| compound | symmetry | case | method | remark | result |
|---|---|---|---|---|---|
| Si–N bond cleavage in SiF3-N(CH3)2 (a cluster model of SiCN) by OH⁻ in aqueous solution | - | with 3 extra explicit water molecules and 1 M etchant, via an associative route | ωB97M-V/SMD//B3LYP-D4 | this method missed its lab check; the change with temperature is unreliable; ωB97M-V's Si-N barriers are far below those from measured etch rates | effective activation Gibbs energy at 80 °C (maximum rise above the lowest preceding minimum, reactants included) 52.8 kJ mol⁻¹; log10 of the reaction rate per bond in 1/s from the Eyring equation at 80 °C with 1 M etchant 5.1 |
| SiH(SiH3)2-SiH3 + HO2⁻ reaction in water (Si–Si bond oxidation, silicon cluster model) | - | stepwise oxidation mechanism, 6 additional explicit waters, etchant concentration 1 mol/L | LC-ωPBE-D3(BJ)/SMD//B3LYP-D4 | this method missed its lab check | effective activation Gibbs energy at 25 °C (maximum rise above the lowest preceding minimum, reactants included) 94.8 kJ mol⁻¹; log10 of the reaction rate per bond in 1/s from the Eyring equation at 25 °C with 1 M etchant -3.8 |
| pristine Ir(111) | - | ordered monolayer of the alkyne C20H38 (R-C≡CH → RCC* + ½ H2, R = octadecyl), 3.93 molecules/nm², 1 per cell | rev-vdW-DF2 | this kind of calculation missed its lab check; such changes were mostly too negative | WF shift vs. uncoated substrate -1.87 eV |
| amorphous mixed oxide of indium, gallium and zinc in the atomic proportions 1:2:1 | - | O atom (bonded to 1 In, 1 Ga and 1 Zn; 3.97 Å from the defect) at an O vacancy holding one H (charge +1; as H on metal; the missing O was bonded to 2 In and 1 Ga; nearest metals Ga at 1.9 Å, In at 2.3 Å, In at 2.3 Å, Zn at 3.0 Å and In at 3.7 Å) | LAK on r²SCAN geometries | such values missed their lab check; a learned potential made the glass | ¹⁷O quadrupolar coupling constant C_Q 4.15 MHz |
| reaction Hf(NH2)CpCl* → Hf(NH2)(Cp)* + Cl* on Hf/N-terminated HfN(100) | - | - | rev-vdW-DF2 | this method puts whole depositions too far uphill | energy change of the surface reaction, each species adsorbed on its own 0.14 eV |
| a free-standing (112) film of 8 cation layers cut from tetragonal (P42/nmc) Hf0.5Zr0.5O2 | - | indexed on a 3.6 × 3.6 × 5.2 Å cell, Hf and Zr in alternate planes, with 3 HCl taken up on each face per 37 Å² cell | r²SCAN+rVV10 | not checked against measurements; it may have no barrier to the lower form; sensitive to the arrangement of H; only metastable | mean bond distance of OH bridging 3 cations on the side with the lower vacuum level 2.26 Å; average Bader charge of OH bridging 3 cations on the termination with the lower vacuum level -0.70 e; ⟨d(H2O–cation)⟩ for H2O bound to 1 cation (lower-vacuum-level surface) 2.22 Å; average Bader charge q(H2O) at sites with 1 nearest-neighbour cation on the face of lower vacuum level -0.01 e |
| cyclo[CH2CH2CHCHCH2CHCHCH](ads) + O(ads) → cyclo[CH2CHCHCH2CHCHCHCH](ads) + OH(ads) on Rh(100) | - | - | optB88-vdW//rev-vdW-DF2 | not checked against measurements | energy change of the surface reaction, each species adsorbed on its own -0.59 eV |
| pristine Cu(111) | - | O atom (bonded to C; one of 6 alike) of intact adsorbed dicobalt hexacarbonyl tert-butylacetylene, 0.67 nm⁻² coverage | r²SCAN ΔSCF on r²SCAN+rVV10 geometries | its lab check passed, but had no case like this; partly dissociated, with a bond stretched by over 18% | BE(O 1s) relative to the Fermi edge with single-line experimental calibration 531.62 eV |
| 4H-SiC(000-1), with one H on each top C atom | - | surface C atom (bonded to 3 Si, and to O of the adsorbate; level with the adsorbate-free surface's top heavy atom) beside reacted O2 (turned into HO2 (with H from the slab, on C)), coverage 1.02 per nm² | r²SCAN+rVV10 | other products may be lower | shortest C–Si bond 1.90 Å; max. C-Si bond distance 1.91 Å; C–O(ads) bond length 1.43 Å |
| fluorine interstitial defect in a-Ga-Zn-O, Ga/Zn = 1/1 | - | site where it relaxes to a fluoride ion in the -1 charge state, F coordinated to Ga (1.88 Å) and Zn (2.14 Å), Fermi level at the CBM, relative to ½F2 | HISS | a learned potential made the glass; not checked against measurements; one site in one model | formation energy in charge state -1 -4.18 eV |
| monoclinic HfO2 | #14 | S on the O site paired with S on the O site (S_{O}–S_{O}), charge -1, spin 1/2, on the O site with 3 Hf at a mean 2.08 Å and the O site with 3 Hf at a mean 2.08 Å, about C1 symmetry, nucleus: Hf with 7 O at 2.07 to 2.29 Å, 3.09 Å from the atom with the most spin | DD-PBE0 on HSE06 geometries | hardly checked against measurements for such a metal; the orbital term is left out, and may be large; the isotropic part lacks core polarization | Hf-177 isotropic HFCC -11.6 MHz; axial part (A∥ − A_iso)/2 of the ¹⁷⁷Hf hyperfine tensor 6.10 MHz |
| surface reaction Ru(acac)3(ads) → Ru(acac)2(ads) + acac(ads) on Ru(10-15) at an initial Al coverage of 5.9 nm⁻² | - | 1.69 nm² cell, acac: acetylacetonate | harmonic transition-state theory on r²SCAN+rVV10//rev-vdW-DF2 | the same calculation in rev-vdW-DF2 missed its lab check on clean surfaces' barriers; a lower path, on which other bonds change too, may exist; may be too fast, as any rise to the separated fragments isn't counted | 200 °C forward rate constant, log10(k/s⁻¹) -4.2; 300 °C forward rate constant, log10(k/s⁻¹) -1.0; 400 °C forward rate constant, log10(k/s⁻¹) 1.2; common logarithm of the reaction probability per molecule striking the surface from the gas at 300 °C 0.0 |